Computed values

We ran transition-state theory on rev-vdW-DF2//r2SCAN+rVV10 (no better than guessing on published processes) on the initial uptake of bis(cyclopentadienyl)ruthenium with no inhibitor on Si(100)-(2×1), with one H on each dimer atom versus amorphous SiO2 with 4.1 OH per nm² (precursor at 10 Pa) (remark: this method missed its lab check on sticking probabilities; first steps on ideal surfaces, not a film's selectivity; one patch of a glass that a learned potential made; the slab has a lower form; this approach missed its lab check on selectivity) and found that its base-10 logarithm of the ratio of uptake rates on H-passivated Si versus SiO$_2$ at 150 °C is -1.2, its base-10 logarithm of the ratio of uptake rates on H-passivated Si versus SiO$_2$ at 250 °C is -1.2 and its base-10 logarithm of the ratio of uptake rates on H-passivated Si versus SiO$_2$ at 350 °C is -1.5.